First-principles data

| Crystal | Symmetry | Case | Method | Remark | Result |
|---|---|---|---|---|---|
| SiO₂ | P4₁2₁2, No. 92 | α-cristobalite type, shear plane (010), shear direction [100], other stresses relaxed to zero | HSE06 on r2SCAN geometries | past the first instability in r2SCAN; on a coarse k-mesh that may miss the band edges | band gap at the r2SCAN maximum stress 5.30 eV |
| InP | F4̄3m, No. 216 | ordered alloy with Si substituting for 1 of 8 In atoms, charge-neutral In₇SiP₈ cell with F4̄3m symmetry, sheared on the (111) plane in the [112̄] direction, remaining stresses relaxed to zero | HSE06 on r2SCAN geometries | on a coarse k-mesh that may miss the band edges | Eg at the highest stress reached in r2SCAN (highest filled to lowest empty state, 0 if the impurity supplies carriers) 0.00 eV |
| LiNbO₃ | R3c, No. 161 | cleavage along the (101̄1) plane, LiNbO₃-type, corrugated cut, interdigitation depth 0.60 Å, O outermost on each side | r²SCAN | this cut was chosen for its relaxed work, and a flat one may break fewer bonds; on a k-mesh that may miss the band edges | computed band gap at a rigid opening of 1.05 Å 2.67 eV; computed band gap at a rigid opening of 1.4 Å 2.46 eV; computed band gap at a rigid opening of 1.9 Å 2.08 eV; computed band gap at a rigid opening of 2.6 Å 1.73 eV; computed band gap at a rigid opening of 3.6 Å 1.40 eV |